Calculated properties

crystal, symmetry, theory, result
U2ZnRb2S6, "C2/m, no. 12", r2SCAN+rVV10, distance between the nearest zinc and sulfur atoms 2.37 Å; distance between the nearest uranium and sulfur atoms 2.67 Å; distance between the nearest rubidium and sulfur atoms 3.28 Å
SrRhAgAs, P4/nmm, r²SCAN, distance between the nearest rhodium and arsenic atoms 2.46 Å; dNN(Ag–Ag) 2.83 Å; distance between the nearest strontium and arsenic atoms 3.17 Å
Ag5Te4, "I4/m, no. 87", r²SCAN, distance between the nearest silver and tellurium atoms 2.88 Å
Fe14ZnGe, Cmmm, r²SCAN, dNN(Fe–Fe) 2.46 Å; distance between the nearest iron and germanium atoms 2.50 Å; distance between the nearest iron and zinc atoms 2.50 Å